{"compound": "Ba3SrS4", "space_group": "Pm-3m", "method": "rSCAN", "remark": "doubtful: it includes the strain energy of another functional's geometry", "energy of mixing from SrS and BaS in the Fm-3m structure [meV/atom]": 25.18}